Computed values

1. monoclinic Ga₂N₄ScY (space group C2/m, No. 12): N12 mean electronic relative permittivity 8.995, long-wavelength refractive index (mean over directions) 2.999
2. tetragonal Cu₂O₄Sr (space group I4₁/a, No. 88): PBEsol (remark: doubtful) mean electronic relative permittivity 9.285, mean lattice thermal conductivity at 300 K 12.22 W/(m K), lattice thermal conductivity across the c axis at 300 K 12.02 W/(m K), lattice thermal conductivity along the c axis at 300 K 12.63 W/(m K), mean lattice thermal conductivity at 300 K with a single isotope of each element 12.29 W/(m K), long-wavelength refractive index (mean over directions) 3.047
3. Ba2As2O7 (space group Imma): EV93 (remark: doubtful) mean electronic relative permittivity 4.810, long-wavelength refractive index (mean over directions) 2.193
4. hexagonal BrFr₃O (space group P6₃/mmc, No. 194): PBEsol mean electronic relative permittivity 3.831, long-wavelength refractive index (mean over directions) 1.957
5. monoclinic BK₃P₂ (space group C2/c, No. 15): r2SCAN mean electronic relative permittivity 4.016, long-wavelength refractive index (mean over directions) 2.004
6. monoclinic AcTe₆Tl₃Y₂ (space group C2/m, No. 12): PBEsol (remark: doubtful) mean electronic relative permittivity 10.24, long-wavelength refractive index (mean over directions) 3.200
7. hexagonal BrHIK (space group P6₃mc, No. 186): r2SCAN mean electronic relative permittivity 2.465, long-wavelength refractive index (mean over directions) 1.570, birefringence (extraordinary less ordinary index) 0.288
8. rhombohedral lanthanum fluoride selenide (space group R-3m, No. 166), keeping the LaSF lattice: r2SCAN mean electronic relative permittivity 4.949, long-wavelength refractive index (mean over directions) 2.225, birefringence (extraordinary less ordinary index) 0.056
9. MgCd2ZnSe4 (space group Pm), at 1 GPa: r2SCAN+D3(BJ) mean electronic relative permittivity 5.713, long-wavelength refractive index (mean over directions) 2.390
10. cubic GaIrMgZr (space group F-43m, No. 216): PBEsol (remark: doubtful) mean electronic relative permittivity 19.87, mean lattice thermal conductivity at 300 K 6.398 W/(m K), mean lattice thermal conductivity at 300 K with a single isotope of each element 6.479 W/(m K), long-wavelength refractive index (mean over directions) 4.457
11. monoclinic Cs₂SnTe₄Zn₂ (space group C2/m, No. 12), keeping the Cs₂Cd₂SnTe₄ lattice: PBEsol (remark: doubtful) mean electronic relative permittivity 8.452, long-wavelength refractive index (mean over directions) 2.907
12. MoW2N6 (space group C222), at 1 GPa: PBEsol (remark: doubtful) mean electronic relative permittivity 11.82, long-wavelength refractive index (mean over directions) 3.438